Calculated properties

Task: estimate the r2SCAN meta-GGA result for the N_O-N_O complex in monoclinic hafnium oxide (charge +2, at a 3-fold site of O, C1 symmetry, atom: the other of the defect's two N, with 1 N and 2 Hf as neighbours) (remark: the ground state's spin is unsure).
Answer: single-atom spring constant k_max along the stiffest direction with all other atoms clamped 55.5 eV/Å², second-largest eigenvalue of the single-atom Hessian (all other atoms frozen) 13.4 eV/Å² and minimum principal value of the onsite force-constant tensor Φ_ii (all other atoms clamped) 5.72 eV/Å²

Q: What does r2SCAN meta-GGA give for the N_C-C_Si complex in 4H-silicon carbide (4H polytype, charge +1, Cs symmetry, atom: the defect's N, with 3 Si as neighbours)?
A: The single-atom spring constant k_max along the stiffest direction with all other atoms clamped is 29.1 eV/Å², the second-largest eigenvalue of the single-atom Hessian (all other atoms frozen) is 28.2 eV/Å² and the minimum principal value of the onsite force-constant tensor Φ_ii (all other atoms clamped) is 10.5 eV/Å².

Task: estimate the r2SCAN meta-GGA result for the Oᵢ-Hᵢ complex in c-silicon (charge -1, Cs symmetry, atom: the defect's H, with 1 Si as neighbours).
Answer: single-atom spring constant k_max along the stiffest direction with all other atoms clamped 6.90 eV/Å², second-largest eigenvalue of the single-atom Hessian (all other atoms frozen) 2.45 eV/Å², minimum principal value of the onsite force-constant tensor Φ_ii (all other atoms clamped) 2.23 eV/Å² and ΔZPE (H − D, harmonic approximation) 53 meV